Calculations on rhombohedral K2W(O2)4 (R-3c, no. 167) with r2SCANh yield a total magnetic moment per atom of 0.00 Bohr magnetons per atom.

With revTPSS, we obtain for orthorhombic Zr3Ga5 (Cmcm, no. 63) a total magnetic moment per atom of 0.00 Bohr magnetons per atom.